Simulation summary

- CuAl(11-20) slab (P-6m2), 8.4 Å thick film: LDA specific surface energy 1.53 J/m2
- SnTiSrBaO₆ (Pmmm): PBEsol volume per atom 13.0 Å3/atom